DFT results

According to PBEsol, ZnInGaSe2Te2 [C2] has a lattice constant a of 8.206 Å, a lattice constant b of 11.32 Å, a lattice constant c of 5.926 Å, a density of 5.537 g/cm³, a mean distance to the nearest neighbour of 2.522 Å and a β of the conventional cell of 133.8 °.